{"compound": "In3AlGa2N6", "space_group": "P31m, trigonal", "method": "SCAN", "computed energy band gap [eV]": 0.90}
{"compound": "HfTi3O8", "space_group": "I-42m, tetragonal", "system": "in the HfZr3O8 lattice", "method": "HSEsol", "computed E_g (direct) [eV]": 3.641}
{"compound": "HfNb3N4", "space_group": "C2/m, monoclinic", "method": "revPBE", "density of electronic states g(E) within roughly 0.4 eV on either side of the Fermi level [states/eV per atom]": 0.307}
{"compound": "Fe2CoNi5", "space_group": "Pmmm, orthorhombic", "system": "-2.4% equibiaxial strain in (100)", "method": "SevenNet-0 (machine-learned potential)", "V/N [A^3/atom]": 10.9}